First-principles data

According to r²SCAN, tetragonal Cr2Mn3H5 (I4/mmm, tetragonal) has a theoretical band gap of 0.00 eV. At the r²SCAN level, NaHg4SbTe3 (P-43m) shows a density of 7.38 g/cm³, an energy above competing phases of 34 meV/atom, a cohesive energy of 1.63 eV/atom and a states at Fermi level of 0.01 per eV per atom. At the r²SCAN level, rhombohedral Hf2Ta4Co6Si (R-3m, rhombohedral) shows a shear modulus of 117 GPa and a Young's modulus of 299 GPa. According to r2SCAN+rVV10, monoclinic ZnGaSi2P4 (C2, monoclinic) has a volume of 19.2 Å³/atom.